According to r²SCAN, tetragonal La2ScTiO6 (lanthanum scandium titanium oxide) (space group No. 87) (remark: doubtful: it includes the strain energy of another functional's geometry) has a formation enthalpy of -3.63 eV/atom.